Calculations on Ge3N4 (I-43d) with HSE yield a computed energy gap of 3.4 eV.
Calculations on SrInAlO₄ (I4mm) with r²SCAN yield a computed energy gap of 1.6 eV.
Calculations on CuAuTa₂Se₅ (C2/m) with r²SCAN+rVV10 yield a computed energy gap of 0.0 eV.
Calculations on CsYSn₄S₁₀ (Cm) with r²SCAN+rVV10 yield a computed energy gap of 2.0 eV.
With HSE, we obtain for Al₂IrO₆ (P3̄1m) a computed energy gap of 1.6 eV.
With r²SCAN, we obtain for Co2NiGe (F-43m) a computed energy gap of 0.0 eV.
Calculations on MgTcO₃ (R3̄) with HSE yield a computed energy gap of 3.5 eV.
With HSE06 with spin-orbit coupling, we obtain for Tl₂CdSnTe₄ (I4̄2m) a computed energy gap of 0.7 eV.
Calculations on RbCl₄F₅ (I4/m) with HSE yield a computed energy gap of 4.1 eV.
Calculations on Zr3O (Imma) with r²SCAN yield a computed energy gap of 0.0 eV.
With GW (G0W0 from r²SCAN), we obtain for CsBaSi₂NH₆F₂₂ (P1) (start: r²SCAN) a computed energy gap of 10.8 eV.
As measured, Al2O3 (hR10, R-3c) has a band gap of 8.7 eV (ceramic, >99% purity). With HSE, we obtain for Al₂O₃ (P4/m) a computed energy gap of 6.4 eV.
Calculations on AgTiF₆ (P1̄) with HSE yield a computed energy gap of 3.0 eV.
With r²SCANh, we obtain for InWN₃ (Cmme) a computed energy gap of 1.9 eV.
With r²SCAN, we obtain for NdZr₃Ta₂ (P4/nmm) (remark: 4f levels left out) a computed energy gap of 0.0 eV.
Calculations on NaAl(SeO4)2 (C2/m) with HSE yield a computed energy gap of 5.3 eV.
Calculations on TiTaN₃ (R3c) with r²SCANh yield a computed energy gap of 2.1 eV.
With r²SCAN, we obtain for W3Mo4Co (Im-3m) a computed energy gap of 0.0 eV.
With r²SCAN, we obtain for YNiRuIrPdZn (Pm) a computed energy gap of 0.0 eV.
With HSE, we obtain for SbC₂N₂F₅ (Cmcm) a computed energy gap of 6.3 eV.
With r²SCAN+rVV10, we obtain for Pt₂Sn (I4/mmm) a computed energy gap of 0.0 eV.
Calculations on RuV2O6 (P21/c) with r²SCAN+U yield a computed energy gap of 0.0 eV.
Calculations on Cs₂SnGeCl₆ (Fm3̄m) with HSEsol yield a computed energy gap of 1.1 eV.
With HSE, we obtain for Na2HfF6 (P-31m) a computed energy gap of 9.7 eV.